MnSnO(PO4) in P-1, triclinic | r2SCAN+U | largest on-site spin moment (sphere-integrated): 4.21 μB
Cr2Ni5Ir2 in P-1, triclinic | r2SCAN | largest on-site spin moment (sphere-integrated): 2.45 μB
K2Cu3US5 in Cmcm, orthorhombic | r2SCAN | largest on-site spin moment (sphere-integrated): 1.53 μB | energy difference E_non-AM − EAM between the most stable non-altermagnetic and altermagnetic orders: -1.6 meV per magnetic atom
KTi2Br8 in P-1, triclinic | r2SCAN+U+rVV10 | largest on-site spin moment (sphere-integrated): 0.84 μB
Na2NiCl5 in P21/m, monoclinic | r2SCAN+U+rVV10 | largest on-site spin moment (sphere-integrated): 1.14 μB
EuCu2Sn2 in C2/m, monoclinic | r2SCAN | largest on-site spin moment (sphere-integrated): 6.80 μB
ZnCrAs2O7 in P21/c, monoclinic | r2SCAN+U | largest on-site spin moment (sphere-integrated): 3.08 μB | average spin splitting in the highest 1 eV of occupied states: 0.003 eV | splitting between spin-up and spin-down bands averaged over the bottom 1 eV of empty states: 0.029 eV | energy difference E_non-AM − EAM between the most stable non-altermagnetic and altermagnetic orders: -0.1 meV per magnetic atom
Zn2MnBr6 in Ibam, orthorhombic | r2SCAN+U+rVV10 | largest on-site spin moment (sphere-integrated): 4.45 μB